First-principles data

| compound | symmetry | expt. | theory | bulk modulus at 300 K (Reuss average, r2SCAN+U) [GPa] |
|---|---|---|---|---|
| BaGd₂NiO₅ | No. 71 | - | r²SCAN+U, Reuss's bound at 300 K | 133.2 |
| Ba₄Ag₂O₇ | No. 14 | - | r²SCAN+U, Reuss's bound at 300 K | 76.6 |
| PbMn₂O₆ | No. 162 | - | r²SCAN+U, Reuss's bound at 300 K | 172.8 |
| Cr₂MoO₆ | No. 136 | - | r²SCAN+U, Reuss's bound at 300 K | 218.1 |
| CaV₃O₈ | No. 2 | - | r²SCAN+U, Reuss's bound at 300 K | 71.9 |
| Mg₃NiO₄ | No. 221 | - | r²SCAN+U, Reuss's bound at 300 K | 168.6 |
| Bi2FeGaO6 | R3 | - | r²SCAN+U, Reuss's bound at 300 K | 99.7 |
| EuCu3O4 | Pm-3n | - | r²SCAN+U, Reuss's bound at 300 K | 156.0 |
| La₂NiTiO₆ | No. 14 | - | r²SCAN+U, Reuss's bound at 300 K | 160.2 |
| Cu₃MgV₄O₁₄ | No. 1 | - | r²SCAN+U, Reuss's bound at 300 K | 66.8 |
| h-indium manganite | No. 185 | - | r²SCAN+U, Reuss's bound at 300 K | 176.4 |
| Sr₁₀Fe₁₀O₂₉ | No. 47 | - | r²SCAN+U, Reuss's bound at 300 K | 140.7 |
| beta-manganese(IV) oxide | No. 136 | bulk modulus = 260 GPa (pyrolusite, isothermal) | r²SCAN+U, Reuss's bound at 300 K | 238.8 |
| YMoO₃ | No. 62 | - | r²SCAN+U, Reuss's bound at 300 K | 174.9 |
| K2Mn3Br8 | R-3m | - | r²SCAN+U+rVV10, Reuss's bound at 300 K | 19.4 |